crystal  symmetry  case  functional  remark  result
Nb$_2$SC MAX phase  -  (11$\bar{2}$0) face, film thickness 8.2 Å  PET-MAD-S 1.6 (machine-learned potential)  -  surface energy per unit area 2.08 J/m^2
NbMoS$_3$Se  No. 156  Br substitutional on Se, substitution level 1/4  DFT (LDA)  doubtful: it includes the strain energy of another functional's geometry  ΔE$_{sub}$ -1.02 eV
ZrTi$_7$N$_4$  No. 38  -  DFT-PBEsol  -  DOS near E$_F$ (about ±0.4 eV) 0.528 states/eV per atom
Si4Ge3Sn  P3m1  neutral Si vacancy (next to 1 Ge and 3 Sn), 32-atom cell  vdW-DF-cx  -  DOS near E$_F$ (about ±0.4 eV) 0.170 states/eV per atom
Al$_5$P$_2$As$_3$  No. 119  (100) face, film thickness 7.9 Å  WC  doubtful: it includes the strain energy of another functional's geometry  surface energy per unit area 0.90 J/m^2
ThCr2Si2-type LaCo$_2$P$_2$  -  neutral La vacancy, 25-atom supercell, elemental reference states  MACE-MPA-0 (machine-learned potential)  -  E$_{form}$ 3.73 eV
SnSi2O6  C2  -  AM05  -  average volume per atom 13.7 Å3/atom
2H-tungsten diselenide  No. 194  neutral Se vacancy, 24-atom host supercell, W-rich regime  PET-OMat-S (machine-learned potential)  doubtful: it includes the strain energy of another functional's geometry  E$_{form}$ 2.20 eV